Calculated properties

tetragonal Bi4GeY5 (I4/m) by r2SCAN+rVV10 => ε_2^inter(3 eV) 11, ε_2^inter(5 eV) 9.1
orthorhombic Ag3Ga5La2 (Ibam) by DFT-r2SCAN => shortest Ag–Ga bond length 2.54 Å, Ga–Ga nearest-neighbor distance 2.60 Å, shortest La–Ga bond length 3.33 Å
Mg2InGa6 (Immm) by DFT-r2SCAN => EFG V_zz (Mg) -1.02 ×10²¹ V/m², η_Q(Mg) 0.19, unsigned quadrupole coupling constant (QCC) of Mg 4.90 MHz, maximum magnesium nuclear quadrupole resonance (NQR) frequency 1.46 MHz, EFG V_zz (In) 7.26 ×10²¹ V/m², η_Q(In) 0.75
rhombohedral Br6CaMnRb2 (R-3) by r2SCAN+U+rVV10 => EFG V_zz (Rb) 1.50 ×10²¹ V/m², η_Q(Rb) 0.00, unsigned quadrupole coupling constant (QCC) of Rb 4.85 MHz, maximum rubidium nuclear quadrupole resonance (NQR) frequency 2.42 MHz, EFG V_zz (Ca) 0.43 ×10²¹ V/m², η_Q(Ca) 0.00